At the HSE06 ΔSCF on r2SCAN+rVV10 geometries level, a surface Al atom (bonded to 5 O; 1.6 Å below the adsorbate-free surface's top heavy atom) beside reacted MoF6 (split into F4Mo (on Al and O) and 2 × F (on Al)) on bare (0001) surface of α-Al₂O₃ (adsorption density 0.73 nm⁻²) (remark: its lab check passed, but had no case like this; its calibration, in a metal, may not carry over; other products may be lower) shows a core-level Al 2p3/2 binding energy (from the vacuum level of the adsorbate-free surface, calibrated to one measured line) of 79.42 eV.